DFT results

[HSE] wurtzite AlN [P63mc], Ca on Al's site, charge 0, spin 1/2, about Cs symmetry, nucleus: Ca with 5 N at 2.18 to 2.91 Å, part of the defect, 2.22 Å from the atom with the most spin (remark: the isotropic part lacks core polarization): Ca-43 hyperfine principal value with the smallest modulus = -4.19 MHz, principal ⁴³Ca hyperfine coupling of middle magnitude = -4.33 MHz, Ca-43 hyperfine principal value with the largest modulus = -29.2 MHz
[HSE] monoclinic ZrO₂, tantalum substituting for zirconium adjacent to calcium substituting for zirconium, charge -2, spin 1/2, about C1 symmetry, nucleus: Ca with 7 O at 2.22 to 2.43 Å, part of the defect, 3.31 Å from the atom with the most spin (remark: the isotropic part lacks core polarization): Ca-43 hyperfine principal value with the smallest modulus = -0.25 MHz, principal ⁴³Ca hyperfine coupling of middle magnitude = -0.27 MHz, Ca-43 hyperfine principal value with the largest modulus = -0.66 MHz